Calculated properties

- Mo, (111) film, about 13 Å thick, with Au for the outermost Mo: DFT-PBEsol density of electronic states g(E) within roughly 0.2 eV on either side of the Fermi level 0.699 states/eV per atom
- ZnLi2Ge (110) surface (space group F-43m), 6.5 Å film: DFT (LDA) density of electronic states g(E) within roughly 0.2 eV on either side of the Fermi level 0.343 states/eV per atom
- TiGeSi (space group C2/c): DFT-PBE density of electronic states g(E) within roughly 0.2 eV on either side of the Fermi level 0.366 states/eV per atom
- tetragonal FeTe (space group P4/nmm), sheet, 4 layers: DFT (LDA) density of electronic states g(E) within roughly 0.2 eV on either side of the Fermi level 0.849 states/eV per atom, spin polarisation of the electronic states near the Fermi level -6.46 %, largest atomic spin magnetic moment 1.883 Bohr magnetons